Simulation summary

zirconium tin nitride (Zr₅Sn₃N) (P6₃/mcm, no. 193), (101̄1) surface plane, top layer Zr, then N
functional: r²SCAN
work function: 3.37 eV

Ca-Ni-Al compound CaNiAl₉ (P6₃/mmc, no. 194), (101̄1) surface plane, top layer Al, then Al and 4 Al
functional: r²SCAN
work function: 4.17 eV

plutonium ruthenium boride (PuRu₃B₂) (P6/mmm, no. 191), (112̄0) surface plane, top layer PuRuB₂, then 2 Ru
functional: r²SCAN
work function: 3.56 eV

Ta2NbC3 (Immm), (001) surface, ending in half a plane of NbC over TaC
functional: r²SCAN
work function: 3.61 eV

Ta-Fe compound TaFe₂ (P6₃/mmc, no. 194), (101̄0) surface plane, top layer Ta₂Fe, then 2 Fe
functional: r²SCAN
work function: 4.36 eV

titanium tungsten nitride (TiWN₂) (P4/mmm, no. 123), (001) surface plane, top layer TiN, then WN
functional: r²SCAN
work function: 3.10 eV

Sc-Cu-Zn compound Sc₂Cu₂Zn₃ (C2/m, no. 12), (001) surface plane, top layer Zn, then Sc
functional: r²SCAN
work function: 4.17 eV

ScGe₂ (scandium digermanide) (Cmcm, no. 63), (010) surface plane, top layer 2 Ge, then Sc
functional: r²SCAN
work function: 5.08 eV